Simulation summary

Within HSE06, Li2La2PdPt3O8 [Pmm2] is found to have a calculated minimum direct energy gap of 1.32 eV.
TaZr$_3$O$_3$NS$_4$ [P2$_1$] was studied in HSE06, where its calculated minimum direct energy gap equals 3.39 eV and its calculated SOC-corrected band gap equals 3.00 eV.
Within HSE06, Sb$_{12}$SiO$_{20}$ [I23] is found to have a calculated minimum direct energy gap of 3.77 eV, a density ρ of 6.13 g cm⁻³ and an energy relative to competing phases of 91 meV per atom.
V$_2$SrBaO$_6$ [Cmc2$_1$] was studied in r2SCAN+U, where its calculated minimum direct energy gap equals 0.41 eV.
Fe$_2$Se$_3$S [Pc] was studied in HSE06, where its calculated minimum direct energy gap equals 2.12 eV.
lead(IV) sulfide [P2] was studied in HSE06, where its calculated minimum direct energy gap equals 1.32 eV.
Within HSE06, Sn$_{12}$Zn$_2$K$_4$Ge$_9$ [P4$_2$/mmc] is found to have a calculated minimum direct energy gap of 0.78 eV.
Ir$_2$Sc$_2$Sr$_3$O$_{12}$ [P4$_2$/n] was studied in HSE06, where its calculated minimum direct energy gap equals 1.19 eV.